Computed values

Task: estimate the DFT (r2SCAN) result for an O atom (bonded to 2 In and 2 Zn; 3.18 Å from the defect) at an O vacancy holding one H (charge +1; as H on metal; the missing O was bonded to 2 Ga and 1 Zn; nearest metals Ga at 1.9 Å, Zn at 2.4 Å, Ga at 2.9 Å, Ga at 3.0 Å and In at 3.5 Å) in amorphous InGaZnO4 (a-InGaZnO4) (remark: not checked against measurements; a learned potential made the glass; without the cell's charged background, about 0.2 eV higher per unit of positive charge; with the core hole its sign may differ).
Answer: initial-state O 1s binding energy relative to the average for oxygen in the defect-free film -0.72 eV and initial-state chemical shift of the O 1s XPS binding energy from the same atom's defect-free value -0.01 eV

Q: What does DFT (r2SCAN) give for an O atom (bonded to 2 In and 2 Ga; to 2 In and 1 Ga without the defect; 3.99 Å from the defect) at interstitial H (charge -1; as a hydroxyl; nearest metals Ga at 2.5 Å, In at 2.6 Å, Ga at 2.7 Å, In at 2.7 Å and In at 3.5 Å) in a-InGaO (In:Ga = 1:2) (remark: not checked against measurements; a learned potential made the glass; metals trap two of the electrons, and in HSE06 such forms are almost never as stable as charge +1; includes a lasting rearrangement of the glass; without the cell's charged background, about 0.2 eV higher per unit of positive charge; with the core hole its sign may differ)?
A: The initial-state O 1s binding energy relative to the average for oxygen in the defect-free film is -0.28 eV and the initial-state chemical shift of the O 1s XPS binding energy from the same atom's defect-free value is 0.83 eV.

Q: What does DFT (r2SCAN) give for an O atom (neighbours In at 2.08 Å (which has 5 O), Zn at 2.12 Å (5 O), Zn at 2.15 Å (4 O), In at 2.21 Å (5 O); 2.87 Å from the defect) at an O vacancy (charge +2; the missing O was bonded to 2 In and 2 Zn; nearest metals In at 1.6 Å, Zn at 2.8 Å, In at 2.8 Å, Zn at 3.2 Å and Zn at 3.2 Å) in a-InZnO (In:Zn = 1:3) (remark: not checked against measurements; a learned potential made the glass; includes a lasting rearrangement of the glass; without the cell's charged background, about 0.2 eV higher per unit of positive charge; with the core hole its sign may differ)?
A: The initial-state O 1s binding energy relative to the average for oxygen in the defect-free film is 0.42 eV and the initial-state chemical shift of the O 1s XPS binding energy from the same atom's defect-free value is 0.47 eV.

Task: estimate the DFT (r2SCAN) result for an O atom (bonded to 4 In; 3.72 Å from the defect) at interstitial H (charge -1; as a hydroxyl; nearest metals In at 2.7 Å, In at 2.7 Å, In at 3.0 Å, In at 3.3 Å and In at 3.5 Å) in amorphous indium gallium zinc oxide with an atomic ratio of In:Ga:Zn = 3:1:1 (remark: not checked against measurements; a learned potential made the glass; it may ionize in a larger cell; metals trap two of the electrons, and in HSE06 such forms are almost never as stable as charge +1; without the cell's charged background, about 0.2 eV higher per unit of positive charge; with the core hole its sign may differ).
Answer: initial-state O 1s binding energy relative to the average for oxygen in the defect-free film 0.01 eV and initial-state chemical shift of the O 1s XPS binding energy from the same atom's defect-free value -0.03 eV